First-principles data

When Sr2CdAuZn4 (Pm) is calculated with PET-MAD-S 1.6 (machine-learned potential), the G_Hill is 19.72 GPa, the Young's modulus (Voigt–Reuss–Hill average) is 51.99 GPa, the Voigt-Reuss-Hill Poisson ratio ν_VRH is 0.318, the longitudinal sound velocity vl (polycrystalline) is 3.243 km/s, the transverse acoustic velocity vT in polycrystalline form is 1.674 km/s and the Debye temperature derived from elastic moduli is 199.1 K.